compound; case; functional; remark; result
the reaction RuO4* → RuO3* + O* on Ru(0001) precovered with 7.9 H per nm²; 1.02 nm² cell; harmonic transition-state theory on r²SCAN+rVV10//rev-vdW-DF2; "the same calculation in rev-vdW-DF2 missed its lab check on clean surfaces' barriers; no saddle, as the path falls straight to the products; may be too fast, as any rise to the separated fragments isn't counted"; log10(reaction probability per collision from the gas) at 300 °C, site blocking by the layer ignored 0.0
reaction Mo((CH3)3CN)2(N(CH3)2)2* → Mo(CH3C(CH2)(CH3)N)((CH3)3CN)(N(CH3)2)2* + H* on Mo(110) precovered with 11.4 Si per nm²; surface cell area 1.75 nm²; harmonic transition-state theory on r²SCAN+rVV10//rev-vdW-DF2; "the same calculation in rev-vdW-DF2 missed its lab check on clean surfaces' barriers; may be too fast, as any rise to the separated fragments isn't counted"; log10 of the probability of reaction per surface impingement from the gas at 300 °C 0.0
reaction Rh(C2H4)2(acac)* → Rh(CH3C(O)CHC(CH2)O)(C2H4)2* + H* on Rh(111) precovered with 23.5 B per nm²; 1.57 nm² cell, acac: acetylacetonate; harmonic transition-state theory on rev-vdW-DF2; "this method missed its lab check on clean surfaces' barriers; the layer has a lower arrangement that the search missed; the search may have missed a lower arrangement of the layer"; log10 of the probability of reaction per surface impingement from the gas at 300 °C -0.1
O2* → 2 O* on CH2CHCH2-precovered Ir(111) (1.9 CH2CHCH2/nm²); surface cell area 1.03 nm²; harmonic transition-state theory on r²SCAN+rVV10//rev-vdW-DF2; "the same calculation in rev-vdW-DF2 missed its lab check on clean surfaces' barriers; any barrier to entering the layer is left out"; log10(reaction probability per collision from the gas) at 300 °C, site blocking by the layer ignored 0.0
reaction Cu(acac)2* → Cu(acac)* + acac* on Al-terminated θ-CuAl2(001) precovered with 21.9 Cu per nm²; 1.83 nm² cell, acac: acetylacetonate; harmonic transition-state theory on RPBE//rev-vdW-DF2; "the barrier may be far too high, as the path may not begin at the reactant's lowest pose; the surface itself rearranges; counts from the reactant's rearranged layer; the layer is metastable; may be too fast, as any rise to the separated fragments isn't counted"; log10 of the probability of reaction per surface impingement from the gas at 300 °C 0.0